Simulation summary

Q: What does r2SCAN meta-GGA give for intermetallic Pd2CuIn (Pmmn)?
A: The magnitude of the Cu quadrupole coupling constant is 5.79 MHz, the highest NQR transition frequency for Cu is 2.89 MHz, the zz component of the In electric-field-gradient tensor in its principal axis system is 2.28 ×10²¹ V/m², the η of the EFG at In is 0.20, the magnitude of the In quadrupole coupling constant is 42.5 MHz and the highest NQR transition frequency for In is 7.07 MHz.

Q: What does r2SCAN+rVV10 give for C20H16Br2CuN8O8 (P-1)?
A: The effective density of states for holes at T = 300 K is 3.5e+20 per cm³, the energy offset ΔE to the next same-spin valence band is 0.15 eV and the splitting between the highest spin-up and highest spin-down valence states is 0.03 eV.

Q: What does r2SCAN meta-GGA give for lanthanum nickel aluminum silicide (La2Ni3AlSi4) (P-4m2)?
A: The volume is 17 A^3/atom.

Q: What does r2SCAN+U give for VRaSi2O7 (I4/mmm)?
A: The paramagnetic Curie–Weiss temperature is -6.9 K.

Q: What does r2SCAN meta-GGA give for MnCu2GeTe2S2 (Fmm2)?
A: The average atomic basin volume of copper from Bader analysis is 15.2 Å^3, the average atomic basin volume of manganese from Bader analysis is 15.3 Å^3, the average atomic basin volume of germanium from Bader analysis is 17.1 Å^3, the average atomic basin volume of tellurium from Bader analysis is 35.2 Å^3 and the average atomic basin volume of sulfur from Bader analysis is 25.2 Å^3.

Q: What does r2SCAN meta-GGA give for BaZnC2O6 (R-3)?
A: The zz component of the Ba electric-field-gradient tensor in its principal axis system is -0.84 ×10²¹ V/m², the η of the EFG at Ba is 0.00, the magnitude of the Ba quadrupole coupling constant is 4.78 MHz, the highest NQR transition frequency for Ba is 2.39 MHz, the zz component of the Zn electric-field-gradient tensor in its principal axis system is 0.47 ×10²¹ V/m² and the η of the EFG at Zn is 0.00.

Q: What does r2SCAN meta-GGA give for pyrite-type OsS2 (Pa-3)?
A: The elastic stiffness constant C11 is 490 GPa, the elastic stiffness constant C12 is 67.7 GPa and the elastic stiffness constant C44 is 121 GPa.

Q: What does r2SCAN meta-GGA give for RhS2 (Pa-3)?
A: The d ln M/d ln V is 8.83 and the bulk modulus B is 131 GPa.

Q: What does r2SCAN meta-GGA give for intermetallic MoMn4Zn (F-43m)?
A: The density of states at the Fermi energy is 0.77 per eV per atom.

Q: What does r2SCAN+rVV10 shifted to the HSE06 gap give for iron tantalum telluride (FeTaTe3) (P2_1/m)?
A: The static index of refraction (electronic only) is 5.43, the high-frequency dielectric constant is 29.4, the refractive index n (λ = 589 nm) is 3.41, the optical anisotropy Δn in the long-wavelength limit is 3.305, the optical birefringence at 589 nm is 1.268 and the lowest photon energy with direct absorption coefficient α_dir ≥ 1 μm⁻¹ is 0.47 eV.

Q: What does r2SCAN+rVV10 give for C6H6BrNO2 (P21/c)?
A: The mh* (5° from a) is 24 m_e and the b-axis hole effective mass is 26 m_e.

Task: estimate the r2SCAN meta-GGA result for calcium tantalum oxide (Ca5Ta4O15) (P-3c1).
Answer: electron mass m* in the basal (ab) plane 1.9 m_e and electron effective mass along c 6.4 m_e

Q: What does r2SCAN meta-GGA give for barium indium germanide (BaIn2Ge2) (P-3m1)?
A: The B0 is 46 GPa.

Q: What does r2SCAN meta-GGA give for intermetallic Mg2Ir3PdSn4 (P-4m2)?
A: The average atomic basin volume of magnesium from Bader analysis is 7.9 Å^3, the average atomic basin volume of palladium from Bader analysis is 20.4 Å^3, the average atomic basin volume of iridium from Bader analysis is 28.7 Å^3 and the average atomic basin volume of tin from Bader analysis is 20.6 Å^3.

Q: What does r2SCAN meta-GGA give for yttrium palladium oxide (YPd2O4) (I4_1/a)?
A: The real dielectric function ε1(633 nm) is 4.6 and the ε2 at 633 nm is 1.5.

Task: estimate the r2SCAN meta-GGA result for Fr3Am(PO4)2 (P-3m1).
Answer: valence-band hole effective mass within the ab plane 18 m_e

Task: estimate the r2SCAN+rVV10 result for C27H41NO8S (P1).
Answer: average atomic basin volume of carbon from Bader analysis 8.8 Å^3, average atomic basin volume of hydrogen from Bader analysis 6.5 Å^3, average atomic basin volume of oxygen from Bader analysis 15.5 Å^3, average atomic basin volume of nitrogen from Bader analysis 12.1 Å^3 and average atomic basin volume of sulfur from Bader analysis 15.3 Å^3

Task: estimate the r2SCAN meta-GGA result for LuAuGe (P63mc).
Answer: avg. Bader charge (Lu) 1.73 e, avg. Bader charge (Au) -1.24 e and avg. Bader charge (Ge) -0.49 e

Q: What does r2SCAN+U+rVV10 give for thallium calcium manganese chloride (TlCa2MnCl8) (P2/m)?
A: The computed smallest valence-to-conduction band separation at the same k-point is 0.43 eV and the bandgap calculated with spin–orbit coupling (SOC) is 0.18 eV.

Task: estimate the r2SCAN+U result for barium titanium tantalum oxide (Ba5Ti4TaO15) (Cmmm).
Answer: zz component of the Ta electric-field-gradient tensor in its principal axis system 13.9 ×10²¹ V/m², η of the EFG at Ta 0.02, magnitude of the Ta quadrupole coupling constant 1066 MHz and highest NQR transition frequency for Ta 228 MHz

Task: estimate the r2SCAN meta-GGA result for Pt3Cu (Cmmm).
Answer: bare intraband plasma frequency ħω_p 7.52 eV, smallest eigenvalue of the unscreened plasma frequency tensor 6.95 eV, plasmonic FOM (−Re ε/Im ε) at 633 nm 0.99, solar energy absorption of an opaque layer 22 %, visible light transmittance of a 10 nm film 21 % and width of the photon-energy range with hyperbolic dispersion 0.00 eV

Q: What does r2SCAN meta-GGA give for intermetallic La4ScAg3 (Pmmm)?
A: The bulk modulus B is 47.8 GPa.

Task: estimate the r2SCAN meta-GGA result for intermetallic Ca2Pt3Ga5 (Ibam).
Answer: nearest-neighbour Pt–Ga distance 2.46 Å and nearest-neighbour Ca–Ga distance 3.12 Å

Q: What does HSE06 hybrid DFT give for BaSrCN2I2 (Cm)?
A: The computed smallest valence-to-conduction band separation at the same k-point is 4.91 eV, the bandgap calculated with spin–orbit coupling (SOC) is 4.65 eV and the computed minimum direct band gap with spin-orbit coupling is 4.78 eV.